Relaxed structures from a DFT study of Au on Ge's site in Ge4SeS3 (P-1)

They can include metastable forms and reference structures, such as a clean host or a free molecule. Learned potentials proposed many of the starting structures, and made any amorphous part.

A periodic cell (AuGe31S24Se8, charge -1), relaxed in r2SCAN+rVV10 with forces of up to 0.10 eV/Å left:
64
Lattice="2.3529 -11.3034 -0.0003 -11.5463 -0.0593 -0.0006 -3.515 2.8268 -10.6645" pbc="T T T"
Au -12.89 -7.237 -10.36
Ge -6.821 -7.506 -9.361
Ge -10.347 -4.628 -9.396
Ge -13.737 -1.812 -9.372
Ge -8 -1.811 -9.4
Ge -5.689 1.059 -9.375
Ge -4.466 -4.665 -9.333
Ge -11.449 0.989 -9.297
S -3.508 -7.918 -9.16
S -12.662 -4.938 -9.169
S -10.365 -2.212 -9.073
S -4.578 -2.233 -9.06
S -8.074 0.589 -9.064
S -9.199 -7.912 -9.026
S -6.865 -5.07 -9.048
S -13.822 0.612 -9.026
Se -0.585 -7.77 -6.978
S -3.897 -5.095 -7.015
S -9.772 -5.042 -7.048
S -5.165 0.626 -7.027
Se -6.287 -7.849 -6.88
Se -7.493 -2.194 -6.913
Se -1.726 -2.138 -6.889
S -10.901 0.583 -6.94
Ge -3.702 -7.513 -6.817
Ge -1.504 -4.717 -6.817
Ge -9.699 -7.448 -6.661
Ge -7.405 -4.728 -6.707
Ge -10.769 -1.824 -6.691
Ge -4.974 -1.767 -6.713
Ge -8.513 0.946 -6.696
Ge -2.8 1.096 -6.645
Ge -9.894 -9.549 -4.069
Ge -1.948 -6.734 -4.058
Ge -8.863 -1.147 -3.986
Ge -4.297 -9.51 -3.922
Ge -7.71 -6.793 -3.903
Ge -5.306 -3.879 -3.939
Ge -11.134 -3.815 -3.942
Ge -3.09 -1.08 -3.944
Se -10.988 -6.341 -3.759
S -1.917 -9.132 -3.689
Se -5.194 -6.406 -3.685
S -8.737 -3.536 -3.661
Se -6.368 -0.736 -3.743
S -2.942 -3.483 -3.617
Se -12.145 -0.714 -3.581
S -7.595 -9.178 -3.469
S 0.935 -8.998 -1.76
S -8.144 -6.322 -1.564
S -2.318 -6.315 -1.608
S -5.81 -3.515 -1.584
S -9.173 -0.785 -1.583
S -3.532 -0.62 -1.596
S -4.692 -9.192 -1.52
S -0.031 -3.454 -1.53
Ge -1.395 -9.493 -1.342
Ge 0.988 -6.602 -1.279
Ge -8.207 -3.902 -1.288
Ge -2.416 -3.903 -1.252
Ge -4.684 -6.76 -1.187
Ge -5.888 -1.092 -1.24
Ge -7.086 -9.737 -1.108
Ge -11.526 -1.06 -1.089

A periodic cell (AuGe71S54Se18, charge +1), relaxed in r2SCAN+rVV10:
144
Lattice="6.8548 8.5378 -10.6638 6.9353 8.5062 10.6651 10.3842 -8.4173 -10.6642" pbc="T T T"
Se 17.713 0.905 -18.017
Ge 14.503 1.142 -17.389
Ge 14.249 -0.897 -14.638
Ge 16.457 1.885 -14.627
Ge 13.076 4.754 -14.637
Ge 18.849 4.781 -14.638
Se 14.396 -3.431 -14.397
S 16.621 -0.518 -14.368
Se 13.217 2.223 -14.415
Se 18.968 2.245 -14.448
S 15.451 5.114 -14.341
S 21.225 5.146 -14.332
S 13.779 -0.579 -12.265
S 10.3 2.23 -12.262
S 16.07 2.274 -12.26
S 12.59 5.059 -12.266
S 18.357 5.07 -12.268
S 11.505 -3.39 -12.248
Ge 11.394 -0.968 -11.964
Ge 10.201 4.652 -11.985
Ge 15.967 4.693 -11.982
Ge 13.699 1.833 -11.926
Ge 12.536 7.476 -11.924
Ge 18.29 7.479 -11.903
Au 9.847 -6.819 -9.584
Ge 12.904 -4.436 -9.381
Ge 9.303 -1.616 -9.417
Ge 15.145 -1.63 -9.393
Ge 8.135 3.947 -9.447
Ge 13.906 4.006 -9.414
Ge 19.681 3.973 -9.391
Ge 10.476 6.784 -9.402
Ge 21.956 6.76 -9.371
Ge 11.642 1.171 -9.35
Ge 17.437 1.157 -9.337
Ge 16.211 6.818 -9.345
S 8.074 6.375 -9.155
S 10.37 9.224 -9.162
S 10.55 -4.599 -9.116
S 12.777 -2.043 -9.074
S 9.252 0.798 -9.053
S 11.532 3.584 -9.073
S 13.832 6.416 -9.068
S 19.594 6.371 -9.063
S 21.605 9.093 -9.108
S 16.07 9.236 -9.061
S 15.052 0.77 -9.047
S 17.312 3.572 -9.046
S 7.596 -4.982 -7.052
S 6.394 0.698 -6.99
S 12.186 0.742 -6.984
S 5.205 6.318 -7.014
S 10.953 6.4 -7.031
S 16.744 6.37 -6.976
Se 9.792 -2.008 -6.925
Se 8.597 3.641 -6.945
Se 14.383 3.617 -6.917
Ge 7.532 6.839 -6.867
Se 13.151 9.274 -6.946
Se 18.919 9.275 -6.915
Ge 9.809 9.642 -6.873
Ge 9.963 -4.543 -6.73
Ge 6.542 -1.708 -6.695
Ge 12.312 -1.653 -6.698
Ge 8.754 1.099 -6.682
Ge 14.552 1.097 -6.687
Ge 5.377 3.909 -6.708
Ge 11.106 4.006 -6.706
Ge 16.887 3.974 -6.689
Ge 19.105 6.744 -6.687
Ge 13.319 6.753 -6.701
Ge 15.675 9.65 -6.693
Ge 8.467 -1.019 -3.964
Ge 14.237 -0.988 -3.954
Ge 5.044 1.865 -3.963
Ge 7.284 4.645 -3.971
Ge 9.65 7.537 -3.988
Ge 11.86 10.296 -3.977
Ge 17.642 10.326 -3.965
Ge 14.24 13.225 -3.959
Ge 10.859 1.888 -3.941
Ge 13.072 4.641 -3.92
Ge 18.827 4.681 -3.949
Ge 15.425 7.538 -3.943
Ge 16.636 1.895 -3.801
Se 14.366 10.692 -3.754
Se 5.209 -0.664 -3.747
Se 10.978 -0.638 -3.726
S 7.415 2.243 -3.681
Se 9.794 5.011 -3.738
Se 15.572 5.006 -3.651
S 12.021 7.898 -3.672
S 17.791 7.924 -3.658
S 16.617 13.566 -3.677
S 13.235 2.247 -3.589
S 18.97 2.276 -3.597
S 2.323 -0.685 -1.6
S 8.053 -0.612 -1.596
S 13.812 -0.61 -1.584
S 4.577 2.174 -1.58
S 10.322 2.211 -1.586
S 6.883 5.05 -1.611
S 12.639 5.067 -1.568
S 9.147 7.861 -1.625
S 14.916 7.89 -1.583
S 11.449 10.707 -1.62
S 13.755 13.524 -1.578
S 16.093 2.256 -1.362
Ge 7.933 1.81 -1.317
Ge 6.762 7.471 -1.34
Ge 12.522 7.493 -1.304
Ge 9.073 10.272 -1.289
Ge 14.856 10.305 -1.258
Ge 11.352 13.127 -1.313
Ge 2.221 1.729 -1.235
Ge 13.639 1.789 -1.222
Ge 4.511 4.602 -1.247
Ge 10.26 4.631 -1.241
Ge 16.076 4.736 -1.152
Ge 13.742 15.919 -1.183
Ge 5.906 1.124 1.215
Ge 11.594 1.14 1.25
Ge 8.229 3.935 1.302
Ge 13.958 3.99 1.286
Ge 10.488 6.784 1.253
Ge 12.816 9.6 1.309
S 5.842 3.539 1.58
S 11.581 3.56 1.595
S 8.116 6.352 1.591
S 13.866 6.406 1.595
S 10.431 9.196 1.593
S 12.695 12.019 1.584
S 2.979 3.496 3.643
S 8.726 3.511 3.667
Se 10.973 6.391 3.739
S 7.576 9.146 3.681
Se 5.213 6.365 3.757
Se 9.796 12.024 3.758
Ge 5.362 3.827 3.955
Ge 11.104 3.86 3.968
Ge 7.72 6.745 3.964
Ge 9.949 9.498 3.966
Ge 9.638 7.433 6.688
Se 6.365 7.815 6.989

A periodic cell (AuGe71S54Se18, charge -1), relaxed in r2SCAN+rVV10:
144
Lattice="6.8548 8.5378 -10.6638 6.9353 8.5062 10.6651 10.3842 -8.4173 -10.6642" pbc="T T T"
Ge 14.509 1.125 -17.457
Ge 16.554 1.8 -14.745
Ge 14.273 -0.911 -14.642
Ge 13.078 4.747 -14.632
Ge 18.861 4.763 -14.638
Se 13.223 2.222 -14.417
S 16.649 -0.585 -14.333
S 15.446 5.108 -14.342
S 21.231 5.135 -14.335
S 11.488 -3.411 -12.288
S 13.772 -0.59 -12.274
S 10.312 2.242 -12.253
S 16.093 2.251 -12.313
S 12.583 5.059 -12.257
S 18.362 5.078 -12.27
Ge 11.385 -0.994 -11.974
Ge 10.194 4.662 -11.961
Ge 15.976 4.651 -11.989
Ge 13.736 1.829 -11.938
Ge 12.523 7.473 -11.9
Ge 18.309 7.493 -11.907
Au 9.669 -6.678 -9.401
Ge 9.313 -1.641 -9.417
Ge 15.12 -1.628 -9.409
Ge 11.627 1.174 -9.367
Ge 17.422 1.161 -9.36
Ge 8.13 4.023 -9.411
Ge 13.888 4.014 -9.427
Ge 19.668 3.989 -9.406
Ge 10.414 6.83 -9.358
Ge 16.2 6.832 -9.372
Ge 12.902 -4.476 -9.331
Ge 21.991 6.762 -9.334
S 10.553 -4.57 -9.132
S 12.772 -2.041 -9.08
S 9.243 0.787 -9.071
S 15.042 0.779 -9.079
S 11.517 3.589 -9.074
S 17.295 3.571 -9.084
S 13.82 6.422 -9.075
S 19.589 6.371 -9.078
S 21.57 9.078 -9.143
S 10.313 9.232 -9.052
S 16.071 9.247 -9.075
S 8.049 6.42 -9.045
S 7.577 -4.973 -7.054
S 6.391 0.692 -6.992
S 12.162 0.748 -7.007
S 5.19 6.336 -6.973
S 10.962 6.387 -6.993
S 16.725 6.394 -7.014
Se 9.778 -1.998 -6.915
Se 8.602 3.605 -6.924
Se 14.382 3.613 -6.937
Se 7.435 9.229 -6.915
Se 13.177 9.265 -6.923
Se 18.906 9.282 -6.91
Ge 9.97 -4.547 -6.781
Ge 6.541 -1.716 -6.715
Ge 12.3 -1.647 -6.717
Ge 8.764 1.082 -6.703
Ge 14.534 1.093 -6.711
Ge 5.357 3.944 -6.695
Ge 11.102 3.994 -6.701
Ge 16.884 3.996 -6.717
Ge 13.326 6.746 -6.7
Ge 19.09 6.75 -6.713
Ge 9.874 9.605 -6.656
Ge 15.684 9.639 -6.708
Ge 7.574 6.774 -6.645
Ge 8.45 -1.03 -3.959
Ge 14.236 -1.003 -3.985
Ge 10.794 1.887 -3.963
Ge 16.604 1.917 -4.049
Ge 7.278 4.623 -3.958
Ge 13.039 4.665 -3.965
Ge 18.837 4.68 -3.984
Ge 9.645 7.545 -3.967
Ge 15.408 7.596 -3.965
Ge 11.876 10.315 -3.961
Ge 17.651 10.343 -3.963
Ge 5.032 1.863 -3.945
Ge 14.233 13.243 -3.946
Se 15.549 5.065 -3.754
Se 5.187 -0.664 -3.726
Se 10.957 -0.639 -3.728
Se 16.737 -0.604 -3.731
S 7.404 2.217 -3.651
S 13.168 2.258 -3.684
S 18.968 2.282 -3.665
Se 4.021 4.98 -3.737
Se 9.789 5.011 -3.729
S 12.02 7.908 -3.661
S 17.782 7.942 -3.665
Se 8.648 10.656 -3.726
Se 14.384 10.716 -3.721
S 16.606 13.591 -3.655
S 16.087 2.244 -1.698
S 2.269 -0.644 -1.591
S 8.044 -0.629 -1.585
S 13.823 -0.598 -1.624
S 4.524 2.178 -1.574
S 10.314 2.204 -1.591
S 6.871 5.024 -1.583
S 12.643 5.064 -1.593
S 9.155 7.854 -1.592
S 14.919 7.899 -1.592
S 11.475 10.716 -1.582
S 13.736 13.568 -1.574
Ge 2.131 1.782 -1.283
Ge 7.927 1.792 -1.294
Ge 13.712 1.827 -1.34
Ge 16.047 4.65 -1.28
Ge 6.768 7.449 -1.302
Ge 12.532 7.489 -1.303
Ge 11.349 13.142 -1.299
Ge 4.489 4.597 -1.238
Ge 10.264 4.621 -1.24
Ge 9.098 10.27 -1.232
Ge 14.871 10.315 -1.236
Ge 13.672 15.987 -1.219
Ge 5.823 1.108 1.249
Ge 11.608 1.136 1.25
Ge 8.2 3.92 1.312
Ge 13.97 3.975 1.281
Ge 10.485 6.783 1.257
Ge 12.82 9.623 1.314
S 5.812 3.531 1.599
S 11.572 3.562 1.587
S 8.108 6.346 1.596
S 13.864 6.408 1.583
S 10.431 9.2 1.597
S 12.691 12.041 1.601
S 2.956 3.5 3.693
S 8.721 3.51 3.669
Se 5.199 6.375 3.742
Se 10.964 6.392 3.741
S 7.564 9.154 3.668
Se 9.781 12.029 3.743
Ge 5.321 3.836 3.972
Ge 11.101 3.858 3.955
Ge 7.701 6.754 3.965
Ge 9.936 9.508 3.967
Ge 9.615 7.455 6.714

A periodic cell (AuGe71S54Se18, atomic moments summing to 0.7 μB), relaxed in r2SCAN+rVV10:
144
Lattice="6.8548 8.5378 -10.6638 6.9353 8.5062 10.6651 10.3842 -8.4173 -10.6642" pbc="T T T"
Se 17.818 0.821 -17.74
Ge 14.487 1.13 -17.41
Ge 14.257 -0.904 -14.636
Ge 16.476 1.869 -14.633
Ge 13.076 4.748 -14.631
Ge 18.853 4.777 -14.639
Se 13.213 2.221 -14.408
Se 18.984 2.248 -14.408
S 16.626 -0.534 -14.342
S 15.447 5.112 -14.333
S 21.225 5.133 -14.33
S 11.488 -3.41 -12.263
S 13.769 -0.582 -12.268
S 16.075 2.271 -12.257
S 12.581 5.062 -12.263
S 18.356 5.075 -12.269
S 10.299 2.236 -12.249
Ge 11.385 -0.993 -11.966
Ge 10.192 4.659 -11.97
Ge 15.968 4.689 -11.974
Ge 13.705 1.832 -11.922
Ge 12.523 7.48 -11.912
Ge 18.306 7.491 -11.906
Ge 12.907 -4.461 -9.351
Ge 9.316 -1.635 -9.405
Ge 15.132 -1.626 -9.396
Ge 11.632 1.161 -9.357
Ge 8.133 3.977 -9.428
Ge 13.896 4.009 -9.416
Ge 19.672 3.979 -9.394
Ge 10.444 6.8 -9.378
Ge 16.212 6.827 -9.358
Au 9.81 -6.792 -9.322
Ge 17.428 1.159 -9.344
Ge 21.974 6.751 -9.342
S 10.56 -4.601 -9.105
S 12.779 -2.047 -9.072
S 9.245 0.786 -9.057
S 15.045 0.779 -9.056
S 11.524 3.577 -9.074
S 17.301 3.572 -9.068
S 8.064 6.391 -9.087
S 13.831 6.421 -9.068
S 19.592 6.367 -9.058
S 21.608 9.075 -9.108
S 10.341 9.224 -9.102
S 16.078 9.244 -9.073
S 7.579 -4.977 -7.045
S 6.389 0.686 -6.992
S 12.172 0.745 -6.994
S 5.212 6.313 -6.981
S 10.96 6.389 -7.014
S 16.73 6.384 -6.996
Se 9.78 -1.999 -6.906
Se 8.603 3.616 -6.938
Se 14.382 3.611 -6.929
Se 13.168 9.268 -6.943
Se 18.902 9.287 -6.901
Ge 9.895 9.617 -6.761
Ge 9.959 -4.528 -6.74
Ge 6.542 -1.721 -6.71
Ge 12.305 -1.649 -6.707
Ge 8.754 1.084 -6.686
Ge 14.541 1.093 -6.69
Ge 5.375 3.911 -6.7
Ge 11.11 3.992 -6.707
Ge 16.886 3.985 -6.705
Ge 13.327 6.749 -6.701
Ge 7.57 6.763 -6.744
Ge 19.087 6.753 -6.693
Ge 15.684 9.645 -6.708
Ge 8.458 -1.022 -3.952
Ge 14.233 -1 -3.962
Ge 5.033 1.865 -3.951
Ge 10.822 1.891 -3.955
Ge 7.283 4.637 -3.955
Ge 18.833 4.685 -3.959
Ge 9.647 7.542 -3.973
Ge 15.415 7.572 -3.954
Ge 11.862 10.304 -3.957
Ge 17.637 10.338 -3.953
Ge 16.606 1.917 -3.941
Ge 13.052 4.656 -3.942
Ge 14.233 13.236 -3.946
Se 5.195 -0.664 -3.735
Se 10.966 -0.633 -3.722
Se 16.738 -0.604 -3.71
S 7.405 2.233 -3.663
Se 4.02 4.985 -3.731
Se 9.795 5.016 -3.729
Se 15.56 5.043 -3.717
S 12.019 7.901 -3.663
S 17.784 7.936 -3.656
Se 14.366 10.706 -3.733
S 16.609 13.584 -3.66
S 13.196 2.253 -3.65
S 18.969 2.283 -3.639
S 2.28 -0.659 -1.588
S 8.043 -0.615 -1.585
S 13.82 -0.598 -1.599
S 4.543 2.183 -1.577
S 10.32 2.203 -1.589
S 16.093 2.247 -1.565
S 6.871 5.042 -1.593
S 12.642 5.063 -1.578
S 9.148 7.854 -1.605
S 14.919 7.893 -1.588
S 11.455 10.713 -1.595
S 13.738 13.553 -1.575
Ge 2.159 1.768 -1.273
Ge 7.931 1.807 -1.303
Ge 13.695 1.822 -1.295
Ge 6.762 7.463 -1.315
Ge 12.531 7.489 -1.3
Ge 9.084 10.269 -1.257
Ge 11.346 13.14 -1.302
Ge 4.492 4.606 -1.239
Ge 10.265 4.621 -1.238
Ge 16.049 4.674 -1.229
Ge 14.858 10.308 -1.245
Ge 13.686 15.968 -1.212
Ge 5.861 1.121 1.227
Ge 11.608 1.132 1.258
Ge 8.214 3.929 1.31
Ge 13.966 3.978 1.29
Ge 10.486 6.783 1.256
Ge 12.813 9.607 1.312
S 5.825 3.54 1.596
S 11.578 3.556 1.594
S 8.113 6.351 1.595
S 13.874 6.403 1.586
S 10.426 9.198 1.604
S 12.695 12.028 1.591
S 2.978 3.489 3.679
S 8.727 3.512 3.668
Se 10.966 6.394 3.743
S 7.564 9.152 3.679
Se 5.202 6.366 3.753
Se 9.793 12.034 3.755
Ge 5.35 3.833 3.974
Ge 11.104 3.866 3.965
Ge 7.709 6.75 3.966
Ge 9.935 9.511 3.976
Ge 9.619 7.453 6.713

A periodic cell (AuGe71S54Se18, charge -3), relaxed in r2SCAN+rVV10:
144
Lattice="6.8548 8.5378 -10.6638 6.9353 8.5062 10.6651 10.3842 -8.4173 -10.6642" pbc="T T T"
Se 17.802 0.853 -17.665
Ge 14.591 1.131 -17.484
Ge 16.52 1.834 -14.711
Ge 14.253 -0.959 -14.631
Ge 13.07 4.763 -14.629
Ge 18.914 4.802 -14.628
Se 13.221 2.23 -14.414
S 16.634 -0.565 -14.345
S 15.441 5.13 -14.339
S 21.282 5.129 -14.306
S 11.447 -3.379 -12.264
S 13.766 -0.593 -12.274
S 10.26 2.284 -12.285
S 16.088 2.272 -12.308
S 12.563 5.089 -12.274
S 18.37 5.112 -12.274
Ge 11.359 -0.983 -11.998
Ge 10.156 4.7 -12.007
Ge 15.986 4.687 -11.998
Ge 12.505 7.522 -11.955
Ge 13.722 1.826 -11.944
Ge 18.299 7.544 -11.938
Au 10.47 -7.275 -9.983
Ge 8.134 3.968 -9.482
Ge 13.918 4.006 -9.452
Ge 12.724 -4.432 -9.372
Ge 9.38 -1.712 -9.409
Ge 15.11 -1.646 -9.414
Ge 11.649 1.15 -9.376
Ge 17.442 1.158 -9.359
Ge 19.694 4.031 -9.423
Ge 10.469 6.793 -9.44
Ge 16.243 6.823 -9.385
Ge 21.937 6.943 -9.377
S 10.397 -4.734 -9.118
S 12.736 -2.01 -9.075
S 9.28 0.742 -9.094
S 15.059 0.767 -9.079
S 11.552 3.576 -9.097
S 17.324 3.572 -9.088
S 8.078 6.377 -9.101
S 13.853 6.413 -9.091
S 19.566 6.428 -9.072
S 10.374 9.242 -9.128
S 16.141 9.23 -9.107
S 21.735 9.285 -9.139
S 10.973 6.405 -7.051
S 7.6 -4.979 -7.034
S 6.428 0.681 -7.03
S 12.179 0.763 -7.012
Se 8.628 3.603 -6.985
Se 14.407 3.605 -6.963
S 5.199 6.387 -7.009
S 16.738 6.398 -7.021
Se 13.209 9.263 -6.996
Se 9.8 -2.02 -6.907
Se 18.956 9.291 -6.906
Ge 9.987 -4.595 -6.795
Ge 6.574 -1.724 -6.753
Ge 15.731 9.628 -6.754
Ge 12.306 -1.633 -6.697
Ge 8.805 1.068 -6.737
Ge 14.556 1.088 -6.695
Ge 5.365 3.993 -6.707
Ge 11.12 4.007 -6.736
Ge 16.906 3.996 -6.709
Ge 7.55 6.829 -6.67
Ge 13.341 6.752 -6.73
Ge 19.1 6.766 -6.694
Ge 9.842 9.649 -6.697
Ge 16.67 1.857 -4.058
Ge 8.433 -0.998 -3.964
Ge 10.786 1.921 -4.001
Ge 7.331 4.629 -4.008
Ge 13.069 4.661 -4.029
Ge 9.65 7.555 -3.997
Ge 15.398 7.609 -4.019
Ge 11.895 10.277 -4.005
Ge 17.638 10.368 -3.97
Ge 14.364 -0.988 -3.921
Ge 5.118 1.895 -3.911
Ge 18.833 4.562 -3.934
Se 14.41 10.634 -3.859
Ge 14.2 13.211 -3.911
Se 5.163 -0.651 -3.755
Se 10.941 -0.61 -3.756
S 7.543 2.226 -3.774
S 13.166 2.26 -3.757
Se 9.83 5.038 -3.787
Se 15.574 5.081 -3.828
Se 4.036 4.937 -3.715
S 12.021 7.878 -3.717
S 17.773 7.97 -3.69
Se 8.634 10.679 -3.748
S 16.579 13.644 -3.675
S 18.93 2.254 -3.487
S 15.943 2.365 -1.747
S 14.924 7.888 -1.66
S 8.02 -0.569 -1.609
S 13.792 -0.547 -1.594
S 4.931 2.157 -1.582
S 10.359 2.229 -1.644
S 6.962 5.059 -1.624
S 12.687 5.051 -1.648
S 9.168 7.862 -1.62
S 11.47 10.635 -1.62
S 13.828 13.232 -1.593
S 2.41 -0.742 -1.398
Ge 7.882 1.874 -1.384
Ge 13.635 1.915 -1.39
Ge 12.576 7.47 -1.352
Ge 14.795 10.378 -1.351
Ge 10.312 4.61 -1.293
Ge 15.969 4.725 -1.339
Ge 6.79 7.449 -1.33
Ge 9.112 10.267 -1.267
Ge 11.497 13.067 -1.293
Ge 4.613 4.472 -1.243
Ge 2.161 1.552 -0.64
Ge 13.909 16.058 -0.624
Ge 5.895 1.146 1.172
Ge 11.708 1.104 1.257
Ge 8.229 3.948 1.292
Ge 14.042 3.927 1.288
Ge 10.494 6.8 1.255
Ge 12.814 9.622 1.292
S 11.642 3.535 1.566
S 5.842 3.555 1.592
S 8.12 6.366 1.616
S 13.925 6.363 1.557
S 10.43 9.214 1.616
S 12.698 12.041 1.585
S 8.764 3.507 3.632
S 2.929 3.515 3.653
Se 10.992 6.395 3.724
S 7.569 9.177 3.674
Se 9.793 12.06 3.74
Se 5.2 6.377 3.75
Ge 11.137 3.859 3.925
Ge 5.302 3.839 3.965
Ge 7.7 6.777 4.001
Ge 9.941 9.54 4
Ge 9.53 7.545 6.862
Se 6.407 7.831 7.174

A periodic cell (AuGe71S54Se18, charge -2, atomic moments summing to 0.6 μB), relaxed in r2SCAN+rVV10:
144
Lattice="6.8548 8.5378 -10.6638 6.9353 8.5062 10.6651 10.3842 -8.4173 -10.6642" pbc="T T T"
Se 17.797 0.833 -17.725
Ge 14.621 1.111 -17.52
Ge 16.526 1.817 -14.737
Ge 14.244 -0.944 -14.644
Ge 13.074 4.749 -14.635
Ge 18.886 4.792 -14.643
S 16.629 -0.581 -14.356
Se 13.22 2.222 -14.428
S 15.441 5.109 -14.346
S 21.254 5.147 -14.302
S 11.412 -3.362 -12.261
S 13.755 -0.586 -12.284
S 10.282 2.262 -12.279
S 16.089 2.257 -12.322
S 12.574 5.073 -12.272
S 18.361 5.093 -12.282
Ge 11.352 -0.952 -12.001
Ge 13.724 1.831 -11.952
Ge 10.179 4.68 -11.994
Ge 15.979 4.664 -11.999
Ge 12.508 7.498 -11.94
Ge 18.265 7.518 -11.934
Au 10.333 -7.182 -10.284
Ge 8.141 3.98 -9.452
Ge 12.743 -4.478 -9.397
Ge 9.36 -1.708 -9.413
Ge 15.101 -1.653 -9.408
Ge 11.638 1.145 -9.38
Ge 17.427 1.152 -9.355
Ge 13.896 4.006 -9.448
Ge 19.687 4.013 -9.415
Ge 10.461 6.788 -9.385
Ge 16.22 6.824 -9.386
Ge 21.957 6.921 -9.396
S 10.417 -4.781 -9.175
S 21.756 9.26 -9.182
S 12.732 -2.046 -9.098
S 9.265 0.734 -9.091
S 15.043 0.766 -9.084
S 11.528 3.568 -9.094
S 17.308 3.567 -9.097
S 8.083 6.374 -9.077
S 13.834 6.415 -9.086
S 19.582 6.413 -9.091
S 10.362 9.21 -9.091
S 16.128 9.232 -9.103
S 7.61 -5.003 -7.057
S 6.405 0.68 -7.029
S 12.166 0.74 -7.021
Se 8.618 3.583 -6.958
Se 14.389 3.609 -6.961
S 5.185 6.378 -7.035
S 10.976 6.384 -7.016
S 16.74 6.396 -7.029
Se 13.206 9.263 -6.958
Se 9.806 -2.068 -6.929
Se 18.977 9.281 -6.922
Ge 10.001 -4.65 -6.84
Ge 6.56 -1.725 -6.753
Ge 15.722 9.63 -6.75
Ge 12.307 -1.668 -6.731
Ge 8.783 1.054 -6.732
Ge 14.535 1.087 -6.714
Ge 5.354 3.986 -6.721
Ge 11.115 3.983 -6.73
Ge 16.893 3.996 -6.731
Ge 13.344 6.748 -6.719
Ge 7.548 6.816 -6.68
Ge 19.11 6.759 -6.719
Ge 9.835 9.63 -6.704
Ge 8.437 -1.026 -3.972
Ge 10.736 1.908 -4.009
Ge 16.616 1.892 -4.032
Ge 7.276 4.624 -3.989
Ge 13.004 4.694 -4.013
Ge 9.631 7.554 -4.002
Ge 15.38 7.639 -4.014
Ge 11.872 10.315 -3.985
Ge 17.64 10.365 -3.976
Ge 14.29 -0.982 -3.919
Ge 5.038 1.882 -3.905
Ge 18.805 4.614 -3.91
Ge 14.201 13.246 -3.902
Se 5.179 -0.662 -3.759
Se 10.937 -0.62 -3.758
Se 9.783 5.026 -3.772
Se 15.518 5.112 -3.816
Se 8.637 10.669 -3.756
Se 14.386 10.694 -3.8
S 7.441 2.216 -3.725
S 13.104 2.283 -3.747
Se 3.999 4.946 -3.71
S 12.003 7.907 -3.704
S 17.761 7.963 -3.695
S 16.593 13.603 -3.677
Se 16.747 -0.558 -3.483
S 18.895 2.261 -3.426
S 15.86 2.418 -1.76
S 8.022 -0.597 -1.611
S 13.761 -0.535 -1.599
S 4.736 2.157 -1.552
S 10.302 2.221 -1.637
S 6.91 5.038 -1.607
S 12.64 5.072 -1.635
S 9.149 7.857 -1.624
S 14.904 7.915 -1.644
S 11.468 10.679 -1.601
S 13.793 13.393 -1.556
S 2.389 -0.726 -1.522
Ge 7.885 1.834 -1.356
Ge 13.548 1.913 -1.381
Ge 10.261 4.621 -1.284
Ge 15.927 4.788 -1.328
Ge 6.765 7.448 -1.332
Ge 12.533 7.498 -1.345
Ge 9.097 10.269 -1.268
Ge 14.827 10.356 -1.308
Ge 11.441 13.109 -1.276
Ge 4.548 4.516 -1.221
Ge 2.094 1.612 -0.965
Ge 13.853 16.078 -0.895
Ge 5.863 1.113 1.211
Ge 10.482 6.786 1.241
Ge 11.685 1.1 1.254
Ge 8.2 3.928 1.289
Ge 14.017 3.929 1.281
Ge 12.81 9.624 1.29
S 5.815 3.54 1.592
S 11.621 3.531 1.565
S 8.106 6.355 1.589
S 13.906 6.363 1.559
S 10.419 9.203 1.589
S 12.692 12.042 1.583
S 2.92 3.507 3.629
S 8.744 3.507 3.632
Se 10.977 6.389 3.716
S 7.568 9.157 3.679
Se 9.779 12.046 3.746
Se 5.194 6.379 3.754
Ge 11.117 3.853 3.923
Ge 5.287 3.836 3.957
Ge 7.704 6.75 3.962
Ge 9.945 9.519 3.961
Ge 9.592 7.475 6.745

A periodic cell (AuGe31S24Se8, charge -1), relaxed in r2SCAN+rVV10 with forces of up to 0.10 eV/Å left:
64
Lattice="2.3529 -11.3034 -0.0003 -11.5463 -0.0593 -0.0006 -3.515 2.8268 -10.6645" pbc="T T T"
Au -12.802 -7.277 -10.254
Ge -6.721 -7.507 -9.362
Ge -10.378 -4.573 -9.394
Ge -13.669 -1.916 -9.358
Ge -8.007 -1.801 -9.389
Ge -5.739 1.096 -9.407
Ge -4.439 -4.673 -9.32
Ge -11.372 0.964 -9.307
S -9.102 -7.922 -9.076
S -3.634 -7.891 -9.138
S -6.836 -5.074 -9.054
S -12.712 -4.799 -9.114
S -4.532 -2.251 -9.067
S -13.754 0.535 -9.108
S -8.102 0.59 -9.057
S -10.369 -2.168 -9.048
Se -0.596 -7.742 -7.602
S -9.767 -5.039 -7.069
S -5.133 0.628 -7.084
S -3.92 -5.078 -6.993
Se -6.318 -7.839 -6.856
Se -7.468 -2.193 -6.915
S -10.892 0.605 -6.922
Ge -3.734 -7.501 -6.793
Ge -9.792 -7.447 -6.801
Ge -1.525 -4.679 -6.77
Se -1.723 -2.082 -6.843
Ge -2.776 1.166 -6.837
Ge -7.39 -4.733 -6.718
Ge -10.76 -1.796 -6.655
Ge -4.939 -1.762 -6.734
Ge -8.51 0.957 -6.678
Ge -9.847 -9.575 -3.993
Ge -4.22 -9.508 -3.933
Ge -7.697 -6.839 -3.898
Ge -1.983 -6.695 -3.946
Ge -11.118 -3.859 -3.932
Ge -5.307 -3.882 -3.941
Ge -8.859 -1.136 -3.948
Ge -3.052 -1.074 -3.948
Se -10.993 -6.403 -3.767
S -1.838 -9.101 -3.706
Se -5.183 -6.414 -3.685
Se -6.346 -0.739 -3.742
S -8.728 -3.539 -3.649
S -2.938 -3.48 -3.624
Se -12.106 -0.759 -3.58
S -7.541 -9.207 -3.44
S 1.05 -9.076 -1.635
S -8.122 -6.332 -1.561
S -2.31 -6.315 -1.56
S -5.796 -3.524 -1.585
S -3.512 -0.628 -1.591
S -4.593 -9.199 -1.535
S -0.014 -3.532 -1.538
S -9.157 -0.797 -1.548
Ge -1.342 -9.516 -1.327
Ge -10.508 -6.703 -1.267
Ge -8.194 -3.909 -1.287
Ge -2.401 -3.89 -1.254
Ge -4.681 -6.79 -1.178
Ge -5.87 -1.097 -1.244
Ge -7.001 -9.737 -1.037
Ge -11.517 -1.128 -1.049
